Simulation summary

When Ni replacing Ru at the coherent twin interface with (111) twin plane in Ru in Fm-3m is calculated with r2SCAN, the nickel Bader net charge at the nearest site to the fault plane is 0.02 e, the d_min(Ni–X) at the site nearest the fault plane, X = any neighboring atom is 2.655 angstrom, the Bader charge of Ni far from the fault is 0.02 e, the distance between Ni and its closest neighboring atom, far from the fault is 2.672 angstrom and the ΔV_rel at a site remote from the fault plane is -2.5 Å3.
When an O atom (bonded to 2 In and 2 Zn; 2.92 Å from the defect) at an O vacancy (charge +2; the missing O was bonded to 2 In, 1 Ga and 1 Zn; nearest metals In at 2.3 Å, Zn at 2.4 Å, In at 2.5 Å, Ga at 2.8 Å and Zn at 3.3 Å) in a-InGaZnO4 is calculated with r2SCAN (remark: such values missed their lab check; a learned potential made the glass), the C_Q(¹⁷O) is 2.69 MHz and the quadrupolar asymmetry is 0.68.
We ran r2SCAN+rVV10 on the band of the umbrella of CH3 bonded to N (mixed with the antisymmetric deformation of CH3 bonded to Si; 2 modes per cell) at the reacting site before the step O-H* + O-SiMe2(NMe2)* → (O)2SiMe2* + HNMe2 (earlier: SiMe2(NMe2)2 binds at O-H and loses NMe2 as HNMe2) on amorphous SiO2 with 4.1 OH per nm² (1.5 nm² cell) (remark: such values missed their lab check in r2SCAN+rVV10; one small patch, and a learned potential made the glass) and found that its ω_harm (lowest mode of the band) is 1427 cm-1 and its highest harmonic frequency in the band is 1459 cm-1.
We ran r2SCAN+rVV10//rev-vdW-DF2 on C adatom overlayer on Si-terminated WSi2(112) (tetragonal phase) (1.24 nm² cell) (remark: not checked against measurements; the surface itself rearranges) and found that its average formation energy per adsorbed species at 2.4 per square nanometre, relative to CH4 and H2 in the gas phase is 2.32 eV, its average formation energy per adsorbed species at 8.0 per square nanometre, relative to CH4 and H2 in the gas phase is 2.34 eV, its average formation energy per adsorbed species at 8.8 per square nanometre, relative to CH4 and H2 in the gas phase is 2.40 eV and its average formation energy per adsorbed species at 9.6 per square nanometre, relative to CH4 and H2 in the gas phase is 2.63 eV.
We ran r2SCAN on O vacancy with 2 added H atoms near the amorphous Al2O3/amorphous InGaZnO4 interface (1.2 Å into the amorphous Al2O3 from interface 1) (remark: one site in one model; includes a wider rearrangement of the stack; a lower structure may be missing; the passivant doesn't stay bonded at the defect; an unsure charge correction; not checked against measurements) and found that its binding energy (positive if bound) relative to 2 separate atoms of interstitial H 5.2 Å into the amorphous Al2O3, Fermi level at the VBM of amorphous InGaZnO4 is -0.51 eV, its binding energy (positive if bound) relative to 2 separate atoms of interstitial H 5.2 Å into the amorphous Al2O3, Fermi level at mid-gap of amorphous InGaZnO4 is -0.51 eV and its dissociation energy into 2 separate interstitial H atoms 5.2 Å into amorphous Al2O3 (positive if bound), Fermi level at the conduction band minimum of amorphous InGaZnO4 is -0.51 eV.
When ClF3 on Ta-ended bare θ-TaN(0001) (coverage 1.12 per nm², reacted: split into Cl (on Ta) and 3 × F (on Ta), 3 Cl-F bonds opened) is calculated with vdW-DF2 (remark: the surface is metastable, as it has a lower form), the shortest Cl(adsorbate)-Ta(surface) bond length is 2.59 angstrom.
We ran rev-vdW-DF2 on Al(CH3)-covered Al/Co-terminated CoAl(110) (0.91 nm² cell) (remark: not checked against measurements; at best metastable in rev-vdW-DF2; a forced packing, past saturation) and found that its average formation energy per adsorbate with respect to solid Al, CH4 gas and H2 gas, 11.0 adsorbates/nm² is -0.04 eV.
We ran r2SCAN+rVV10 on HfBr4 adsorbed on W(110), with half a layer of O in threefold hollows (2×1) (coverage 0.88 per nm², intact) (remark: partly dissociated, with a bond stretched by over 18%) and found that its shortest Br(adsorbate)-W(surface) bond length is 2.75 angstrom, its shortest Hf(adsorbate)-O(surface) bond length is 2.03 angstrom and its largest adsorption-induced change in Br-Hf bond length is 0.539 angstrom.
We ran LDA on PBEsol geometries on N atoms randomly occupying interstitial sites in Mo in Im-3m (3.0 per 100 lattice sites) and found that its density of states at the Fermi level is 0.65 states/(eV atom).
We ran r2SCAN+rVV10 on the reaction SiH4(g) + H* → SiH3* + H2(g) (exchange with a surface group; the molecule's Si atom gives one of its own H atoms to the leaving group, and takes the surface's) at a surface C atom at a step's edge on H-covered 4H-SiC(0001) with bilayer steps (2.62 nm² cell) (remark: the saddle covers only a later part of the step) and found that its lower bound on ν_imag at the transition state is 1119 cm-1.
When the reaction cyclo[CH2CH2CH2CHCHCH]* → chd* + H* on Si-terminated C49-TiSi2(021) (axes a < c < b) (chd: 1,3-cyclohexadiene) is calculated with harmonic transition-state theory on RPBE//rev-vdW-DF2 (remark: the surface itself rearranges), the 200 °C forward rate constant, log10(k/s⁻¹) is 5.8, the 300 °C forward rate constant, log10(k/s⁻¹) is 7.3 and the 400 °C forward rate constant, log10(k/s⁻¹) is 8.4.
When an O atom (bonded to 3 Ga; 3.36 Å from the defect) at an O vacancy holding one H (charge -1; as H on metal; the missing O was bonded to 1 In and 2 Ga; nearest metals Ga at 1.5 Å, In at 1.6 Å, Ga at 2.3 Å, Ga at 3.3 Å and Zn at 3.6 Å) in amorphous In-Ga-Zn oxide (In:Ga:Zn = 1:4:1) is calculated with r2SCAN (remark: such values missed their lab check; a learned potential made the glass; metals trap two of the electrons, and in HSE06 such forms are almost never as stable as charge +1), the C_Q(¹⁷O) is 5.43 MHz and the quadrupolar asymmetry is 0.30.
We ran r2SCAN ΔSCF on an O atom (neighbours Ga at 1.78 Å (which has 4 O), Ga at 1.82 Å (4 O); 2.53 Å from the defect) at interstitial H (charge -1; as H on metal; nearest metals Ga at 1.6 Å, Ga at 2.2 Å, Ga at 2.5 Å, Ga at 2.6 Å and Ga at 3.2 Å) in a-Ga2O3 (remark: not checked against measurements; a learned potential made the glass; usually not the lowest form at this charge; includes a lasting rearrangement of the glass; without the cell's charged background, about 0.2 eV higher per unit of positive charge) and found that its ΔEB(O 1s) with respect to the pristine-film O average is -0.96 eV.
We ran HSE06 on r2SCAN geometries on an O atom (of a hydroxyl; neighbours Zn at 2.03 Å (which has 4 O), Zn at 2.05 Å (5 O), In at 2.26 Å (5 O); H at 0.979 Å; 0.98 Å from the defect) at interstitial H (charge +1; as a hydroxyl; nearest metals Zn at 2.3 Å, Zn at 2.4 Å, Zn at 2.4 Å, In at 2.5 Å and Ga at 3.0 Å) in amorphous In-Ga-Zn-O (In:Ga:Zn = 4:2:3) (remark: such values missed their lab check; a learned potential made the glass) and found that its C_Q(¹⁷O) is -5.22 MHz and its quadrupolar asymmetry is 0.34.
When an O atom (bonded to 3 Zn; 3.64 Å from the defect) at interstitial H (charge -1; as H on metal; nearest metals Zn at 1.6 Å, Zn at 2.7 Å, Zn at 2.8 Å, Zn at 3.0 Å and Zn at 3.2 Å) in amorphous ternary oxide containing gallium and zinc in a mole ratio of 1 to 5 is calculated with r2SCAN (remark: such values missed their lab check; a learned potential made the glass; usually not the lowest form at this charge; includes a lasting rearrangement of the glass), the C_Q(¹⁷O) is 4.40 MHz and the quadrupolar asymmetry is 0.47.
We ran RPBE//r2SCAN+rVV10 on the reaction H* + H* → H2(g) (recombinative desorption) with one atom from each of two neighbouring top atoms that aren't dimerised (SiH-H and SiH-H) on H-covered Si(001)-2×1 (2.36 nm² cell) (remark: r2SCAN+rVV10 missed its lab check on barriers; a lower path may exist) and found that its activation barrier is 2.55 eV and its reverse reaction barrier relative to the adsorbed product state is 2.61 eV.
We ran r2SCAN on an Al substitutional on Hf in monoclinic HfO2 (charge +1) and found that its interatomic distance r(Al–O) to the 7th closest O atom is 2.73 angstrom and its Al–O stretching force constant for the 7th nearest O atom is 0.6 eV/Å².
We ran r2SCAN+rVV10 on a Cl atom (bonded to Al of the surface) of reacted TiCl4 (split into Cl3Ti (on Al and O) and Cl (on Al)) on clean a-Al2O3 slab (coverage 0.90 per nm²) (remark: one small patch, and a learned potential made the glass; other products may be lower) and found that its length of the Cl-Al bond to the substrate is 2.22 angstrom and its perpendicular height above the outermost heavy atom of the adsorbate-free substrate is 0.4 angstrom.
When the reaction C5H7O2* + H2 → Hacac + H* at a full inhibitor layer of acetylacetone (enol) (bound by Hacac + OH* → C5H7O2* + H2O; 2.8 per nm²) on OH-covered wurtzite CoO(0001) (5.7 bridging OH/nm²) as a model for the native oxide on Co (1.40 nm² cell) is calculated with r2SCAN+rVV10, the ZPE(TS) − ZPE(separated reactants) is 0.07 eV.
We ran r2SCAN+rVV10 on the reaction Si-O + H2 → Si-H + H-O of one molecule with one Si-O bond in Si2N2O (amorphous) (at one 1.6 Å bond picked as typical, with the attacked Si bonded to 3 O and 1 N, and the leaving O to 2 Si at an angle of 145° to the bond, at the transition state) (remark: a learned potential made the glass; other bonds change too; the attacked bond doesn't fully break) and found that its QTAIM charge of the attacked Si center is 3.16 e, its q_Bader(leaving O) is -1.52 e, its net Bader charge on the reacting molecule's attacking H is -0.58 e and its Bader charge on the transferred H atom is 0.51 e.
We ran HSE06 on the Mo interstitial defect inside an unsupported 2H-MoS2 monolayer with 2% in-plane biaxial tensile strain and found that its favoured charge state q for EF in the middle of the gap is 0.00 e, its maximum stable charge state is 1 e and its smallest stable q (signed) is 0.00 e.
When solid Hf(C8H14NO2)2(OiPr)2 (C8H14NO2 has SMILES CCN(CC)C(=O)C=C(C)[O-]) (molecular crystal, space group P21/c, 4 formula units per primitive cell, hypothetical packing copied from the Zr analogue) is calculated with rev-vdW-DF2, the dens. is 1.566 g/cm3 and the unit-cell length along the unique axis is 15.764 angstrom.
We ran rev-vdW-DF2 on r2SCAN+rVV10 geometries on the reaction Mg-O + HF → Mg-F + H-O of one molecule with one Mg-O bond in amorphous MgSiO3 (at one 3.05 Å bond picked as typical, with the attacked Mg bonded to 5 O, and the leaving O to 2 Si at angles of 77° and 149° to the bond) (remark: barely checked against measurements; a learned potential made the glass; other bonds change too; probably about 0.2 eV too low, to judge by coupled cluster on molecules; the search is unsure in glasses with a metal; the attacked bond doesn't fully break) and found that its Ea (from the molecule's lowest state next to the bond) is 0.91 eV.
We ran rev-vdW-DF2//r2SCAN+rVV10 on AlMe2Cl adsorbed on hydroxylated monoclinic ZrO2(001), with 7.5 bridging OH per nm² (coverage 0.93 per nm², intact) (remark: not checked against measurements; counts from the monomer, though the vapour can be largely dimers) and found that its adsorbate binding energy Eb (more negative = stronger binding) is -1.88 eV.
We ran r2SCAN+rVV10 on Hf0.5Zr0.5O2:Sr (3.12 cat%) in the monoclinic P21/c phase with compensating V_O on 1.56% of sites (stress-free, one quasi-random Zr16Hf15SrO63 cell) (remark: not checked against measurements) and found that its BH is 175 GPa and its modulus of rigidity (Hill average) is 93 GPa.
When an interstitial As atom in rutile TiO2 is calculated with HSE06 (remark: this charge state isn't settled), the minimum As–O interatomic distance in charge state +5 is 1.75 angstrom, the minimum As–O interatomic distance in charge state +3 is 1.77 angstrom and the minimum As–O interatomic distance in charge state 0 is 1.80 angstrom.
When Pt migration by the vacancy mechanism in TaC in Fm-3m (on C's site, paired with a vacancy of C) is calculated with optB86b-vdW on r2SCAN geometries (remark: the same calculation in r2SCAN missed its lab check), the diffusion activation energy at constant vacancy concentration is 3.24 eV.
We ran r2SCAN on r2SCAN+rVV10 geometries on the reaction Si-O + HF → Si-F + H-O of one molecule with one Si-O bond in phosphosilicate glass with one P to eight Si (modelled as Si32P4O74) (at one 1.62 Å bond picked for a low transition state, with the attacked Si bonded to 4 O, and the leaving O to 2 Si at an angle of 132° to the bond) (remark: not checked against measurements; the glass is a bond-switching model) and found that its energy of the molecular precursor state relative to the gas-phase molecule plus the empty glass is -0.50 eV.
We ran optB88-vdW//rev-vdW-DF2 on the (10-10) surface of VSi2 in P6222 (outer planes as cut: Si2/Si/V2/Si at depths of 0.0/0.6/1.3/2.0 Å) (remark: not checked against measurements) and found that its E_surf (at mid-range chemical potentials) is 2.03 J m⁻².
When the reaction Rh(chd)* + O* → Rh* + cyclo[CH(O)CH2CH2CHCHCH]* on Rh(111) (chd: 1,3-cyclohexadiene) is calculated with optB88-vdW//rev-vdW-DF2 (remark: the same calculation in rev-vdW-DF2 missed its lab check; the saddle is only one stage's, and another may be higher; DFT didn't follow the whole path), the activation energy relative to the separately adsorbed reactants is 1.69 eV.
When the reaction [C2H3O2]* + Ru(dmbd)(CO)3 → [C2H3O2]Ru(dmbd)(CO)2* + CO (Ru(dmbd)(CO)3 = tricarbonyl(2,3-dimethylbutadiene)ruthenium) at a full inhibitor layer of acetic acid (bound by AcOH → C2H3O2* + ½ H2; 5.6 per nm²) on bare TiN(100) (1.78 nm² cell, gas at 10 Pa) is calculated with transition-state theory on rev-vdW-DF2//r2SCAN+rVV10 (remark: not checked against measurements; from a constrained structure, not a true saddle; its electronic state is in doubt; the final products' energy is unknown; with estimated vibrations), the lg(r_net / s⁻¹) per site, competing pathways excluded, T = 150 °C is -52.6, the lg(r_net / s⁻¹) per site, competing pathways excluded, T = 250 °C is -43.2 and the lg(r_net / s⁻¹) per site, competing pathways excluded, T = 350 °C is -36.8.
We ran LDA on wz-Al0.67Sc0.33N with a cation-site Y concentration of 2.08% (stress-free, one quasi-random Al31Sc16YN48 cell, uniform polarization reversal through the layered hexagonal structure) (remark: not checked against measurements) and found that its transition-state energy for polarization switching, relative to the initial polar state is 50.9 meV per formula unit and its relative energy of the reversed state (initial state = 0, dopants not redistributed) is 4.6 meV per formula unit.